First-principles data

## breakdown of CH$_2$CC already adsorbed on Si/Ti-terminated Ti$_5$Si$_3$(0001) into CH$_2$* and C2*
harmonic transition-state theory on optB88-vdW//rev-vdW-DF2 results
remark: the same calculation in rev-vdW-DF2 missed its lab check on barriers; the program warned about an electronic state; an adsorbed atom has sunk below the surface
log10 of the backward rate constant in s⁻¹ (300 °C, per site at unit coverages): -11.4